| formula | space group | case | method | remark | result |
|---|---|---|---|---|---|
| Y2Pd4ZnSi3 | P-4m2, tetragonal | - | DFT (r2SCAN) | - | electronic density of states near the Fermi level (within about 0.4 eV) 0.486 states/eV per atom |
| Sr2VNbO6 | C2/m | La substituting for Sr, 1 in 6 | hybrid DFT (HSE06) | - | electronic density of states near the Fermi level (within about 0.4 eV) 0.122 states/eV per atom; DOS spin polarization near EF 16.35 %; total magnetic moment per cell 6.768 μB; maximum spin magnetic moment on a single atom 1.621 μB |
| CoNi3B4 | Pm, monoclinic | - | DFT-PBEsol | - | electronic density of states near the Fermi level (within about 0.4 eV) 0.475 states/eV per atom; Hill-averaged shear modulus GH 125.5 GPa; Young's modulus (Voigt–Reuss–Hill average) 329.5 GPa; Γ-point frequency of the computational cell's topmost phonon branch 795.8 cm-1; mixing energy relative to CoB and NiB in the Pnma structure 5.313 meV atom⁻¹; VRH Poisson's ratio 0.313 |
| IrIn6Se2S | P1 | - | hybrid DFT (HSE06) | - | electronic density of states near the Fermi level (within about 0.4 eV) 0.173 states/eV per atom |
| CuMnBr6 | C2/m, monoclinic | Br(i) (q = 0), 24-atom cell | GAM | - | electronic density of states near the Fermi level (within about 0.4 eV) 0.701 states/eV per atom; DOS spin polarization near EF 43.65 %; total magnetic moment per cell 7.142 μB; maximum spin magnetic moment on a single atom 3.615 μB |
| Fe2Co5Ni3 | P3m1 | Mn substituting for Fe (next to 3 Co, 6 Fe and 3 Ni), 25% Mn | DFT-PBEsol | - | electronic density of states near the Fermi level (within about 0.4 eV) 1.355 states/eV per atom; DOS spin polarization near EF -24.00 %; total magnetic moment per cell 22.83 μB; maximum spin magnetic moment on a single atom 2.121 μB |
| HfNbNiGe2 | C2/m, monoclinic | W(Hf), 1 in 6 | SOGGA | doubtful: the average over energy may be far from the value at the Fermi level itself, and can even change the other way | electronic density of states near the Fermi level (within about 0.4 eV) 0.493 states/eV per atom |
| ScCoTiSi2 | C2/m, monoclinic | Sc(Ti) (q = 0), 30-atom cell | r2SCAN+rVV10 | - | electronic density of states near the Fermi level (within about 0.4 eV) 0.584 states/eV per atom |
| Ru2CoAl3 | Fmmm, orthorhombic | Pt(Al) (next to 2 Co and 6 Ru), 1 in 12 | DFT (r2SCAN) | - | electronic density of states near the Fermi level (within about 0.4 eV) 0.527 states/eV per atom |
| MgRuIn2 | Cmcm, orthorhombic | Os(Ru), 1 in 6 | DFT (LDA) | - | electronic density of states near the Fermi level (within about 0.4 eV) 0.448 states/eV per atom |
| Ta5Si3 | Fmmm, orthorhombic | Cu(Si) (10-fold site), 1 in 12 | DFT (r2SCAN) | - | electronic density of states near the Fermi level (within about 0.4 eV) 0.282 states/eV per atom |
| SrMg8Zn4 | C2/m, monoclinic | Mg(Zn) (q = 0), 26-atom cell | DFT (r2SCAN) | doubtful | electronic density of states near the Fermi level (within about 0.4 eV) 0.361 states/eV per atom |
| Ba2GaAl4Si3 | P-4m2, tetragonal | Va(Ba) (q = 0), 30-atom cell | vdW-DF3-opt2 | - | electronic density of states near the Fermi level (within about 0.4 eV) 0.303 states/eV per atom |
| Mg4Pt4ZnIn3 | P-43m, cubic | - | r2SCAN+D3(BJ)-ATM | - | electronic density of states near the Fermi level (within about 0.4 eV) 0.400 states/eV per atom |
| TaSn3S6Se2 | Pm, monoclinic | - | r2SCAN+rVV10 | - | electronic density of states near the Fermi level (within about 0.4 eV) 0.173 states/eV per atom |
| Zr5GeSb3 | P6_3/mcm, hexagonal | Bi(Sb), 1 in 12 | TM | - | electronic density of states near the Fermi level (within about 0.4 eV) 0.483 states/eV per atom |
| Y3NiAl3Ge2 | P31m, trigonal | Ga(Ge), 1 in 6 | AM05 | - | electronic density of states near the Fermi level (within about 0.4 eV) 0.440 states/eV per atom |
| L10 AuCu | - | Co(Cu), 1 in 16 | DFT-PBEsol | - | electronic density of states near the Fermi level (within about 0.4 eV) 0.389 states/eV per atom; total magnetic moment per cell 1.632 μB; maximum spin magnetic moment on a single atom 1.610 μB |
| VMoPt4Si6 | Pm, monoclinic | - | MS-PBEl | - | electronic density of states near the Fermi level (within about 0.4 eV) 0.218 states/eV per atom |
| MgZrSb2 | P-3m1 | Ag substituting for Mg, 1 in 9 | DFT (r2SCAN) | - | electronic density of states near the Fermi level (within about 0.4 eV) 0.296 states/eV per atom |
| Cu2Sb-type MnAlGe | P4/nmm | Cr substituting for Mn, 1 in 8 | HSE12s | - | electronic density of states near the Fermi level (within about 0.4 eV) 0.259 states/eV per atom; DOS spin polarization near EF -19.52 %; total magnetic moment per cell 27.84 μB; maximum spin magnetic moment on a single atom 3.860 μB |
| YRu2Ga2C | P4/mmm, tetragonal | Ag(Ru), 1 in 8 | OFR2 | - | electronic density of states near the Fermi level (within about 0.4 eV) 0.473 states/eV per atom |
| CaCdZn2 | P21/m | - | DFT (r2SCAN) | - | electronic density of states near the Fermi level (within about 0.4 eV) 0.497 states/eV per atom |
| Zr4C3O | Cmmm, orthorhombic | - | DFT-PBEsol | - | electronic density of states near the Fermi level (within about 0.4 eV) 0.256 states/eV per atom |
| RhIn2S4 | Imma, orthorhombic | N(S) (next to 3 In and 1 Rh), 1 in 16 | hybrid DFT (HSE06) | - | electronic density of states near the Fermi level (within about 0.4 eV) 0.167 states/eV per atom |
| Y3Ir2In4 | P-6, hexagonal | H(i) (q = 0), 27-atom cell | DFT (r2SCAN) | - | electronic density of states near the Fermi level (within about 0.4 eV) 0.514 states/eV per atom |
| MgPt5Ga | P4/mmm, tetragonal | B(i) (q = 0), 28-atom cell | DFT-PBEsol | - | electronic density of states near the Fermi level (within about 0.4 eV) 0.653 states/eV per atom |
| Au7Cu2 | P-62m, hexagonal | - | DFT (r2SCAN) | doubtful | electronic density of states near the Fermi level (within about 0.4 eV) 0.293 states/eV per atom |
| Mg2MnIr5B2 | P4/mbm, tetragonal | - | DFT (r2SCAN) | not the ground state | electronic density of states near the Fermi level (within about 0.4 eV) 0.357 states/eV per atom; DOS spin polarization near EF 23.18 %; maximum spin magnetic moment on a single atom 3.496 μB |
| SrCaNiZn | R3m | neutral Ca-on-Zn antisite, 28-atom cell | DFT (r2SCAN) | - | electronic density of states near the Fermi level (within about 0.4 eV) 0.654 states/eV per atom |
| WSi2C3 | P3m1, trigonal | N(C) (next to 4 Si), 1 in 12 | hybrid DFT (HSE06) | - | electronic density of states near the Fermi level (within about 0.4 eV) 0.267 states/eV per atom |
| Sn3Te | P4/mmm | Sb substituting for Sn (next to 4 Sn and 2 Te), 1 in 24 | DFT (r2SCAN) | - | electronic density of states near the Fermi level (within about 0.4 eV) 0.415 states/eV per atom |